Calculated properties

According to optB88-vdW//rev-vdW-DF2, cyclo[C(CHC)CHCCHCHCH]* + O* → cyclo[C(CHC)CCCHCHCH]* + OH* on Ru(10$\bar{1}$1) (remark: not checked against measurements) has a reaction energy (each species adsorbed separately) of 0.40 eV.
At the r2SCAN+rVV10 level, the reaction Ru(tmm)(CO)3 → Ru(tmm)(CO)2* + CO* (Ru(tmm)(CO)3 = tricarbonyl(trimethylenemethane)ruthenium) at a full inhibitor layer of bis(dimethylamino)dimethylsilane (bound by SiMe2(NMe2)2 → SiC6H17N2* + ½ H2; 2.0 per nm²), less one molecule per cell, on bare Mo(110) (1.54 nm² cell) (remark: not checked against measurements; the inhibitors move aside, over an unknown barrier) shows a reaction energy (from the separated reactants to the adsorbed products) of -5.02 eV.